Crystal  Symmetry  System  Method  Theoretical band gap [eV]
RhSeSO8  Cm  at 2 GPa  vdW-DF-C09  0.00
TaV$_{2}$Cr$_{4}$Mo  Pmmm  -  LAK  0.00